Simulation summary

Within DFT (r2SCAN), ScCoRu (P4122, no. 91) is found to have an energy of formation of -0.4 eV per atom.
Within r²SCAN+rVV10, PbMgIn4Te4I4 (P3m1, no. 156) is found to have an energy of formation of -0.7 eV per atom.
Within G0W0@r²SCAN (with r²SCAN's spin-orbit coupling added), Hg6SiAs2S2F6 (P3m1, no. 156) is found to have a theoretical least direct gap by G0W0 with spin-orbit coupling of 3.13 eV and a theoretical excess of the least direct gap over the band gap by G0W0 with spin-orbit coupling of 0.04 eV.
Within HSE06+D3, Cs2LiCuTe2 (P-4m2, no. 115) is found to have a volume of 30 Å³ per atom.